Calculated properties

Zr4CuGa (I422), neutral Ga-on-Zr antisite, 24-atom cell by HSE → D(E) averaged from about 0.4 eV below to about 0.4 eV above EF 0.712 states/eV per atom
ScZrPSe (R3m), neutral Se interstitial, 52-atom cell by HSEsol → D(E) averaged from about 0.4 eV below to about 0.4 eV above EF 0.280 states/eV per atom
trigonal Sn₃NiPd₂La₃ (No. 157), Sb_Sn, site fraction 1/9 by DFT-LDA → D(E) averaged from about 0.4 eV below to about 0.4 eV above EF 0.486 states/eV per atom
tetragonal Ti₃Se₂ (No. 139) by HISS → D(E) averaged from about 0.4 eV below to about 0.4 eV above EF 0.362 states/eV per atom
cubic AlCu₄Zr (No. 216) by r²SCAN+SOC → D(E) averaged from about 0.4 eV below to about 0.4 eV above EF 0.517 states/eV per atom
cubic Zn₃Ti₃N (No. 227) by optB88-vdW → D(E) averaged from about 0.4 eV below to about 0.4 eV above EF 0.745 states/eV per atom
Li8TaO6 (R-3), S substituting for O, 16.7% S by GGA-PBEsol → D(E) averaged from about 0.4 eV below to about 0.4 eV above EF 0.310 states/eV per atom
monoclinic W₂Ta₂Se₇Te (No. 6), Nb_Ta (next to 6 Se), 25% Nb substitution by HSE06+D3(BJ) (remark: doubtful: the cells may differ in a second way, such as a distortion that only some of them made, so their differences needn't come from the stated change) → D(E) averaged from about 0.4 eV below to about 0.4 eV above EF 0.283 states/eV per atom
cubic InMnV₆ (No. 200), In_Mn×, calculated in a cell of 32 atoms by HSE → D(E) averaged from about 0.4 eV below to about 0.4 eV above EF 0.750 states/eV per atom
monoclinic NbHf₄S₁₀ (No. 12), P_S (site 3 of 5), site fraction 1/30 by HSE03 (remark: doubtful: the cells may differ in a second way, such as a distortion that only some of them made, so their differences needn't come from the stated change) → D(E) averaged from about 0.4 eV below to about 0.4 eV above EF 0.050 states/eV per atom
Ca3Au8Si3 (P-1), Ag substituting for Au (site 4 of 4), 1 in 16 by WC → D(E) averaged from about 0.4 eV below to about 0.4 eV above EF 0.358 states/eV per atom
tetragonal AgPdSrGe₂ (No. 119), Ga_Ge, site fraction 1/10 by TM → D(E) averaged from about 0.4 eV below to about 0.4 eV above EF 0.468 states/eV per atom